Simulation summary

TiTa4Mn5 (P4/mmm) was studied in HSE, where its mean density of states in a window of roughly ±0.2 eV centred on EF equals 0.200 states/eV per atom.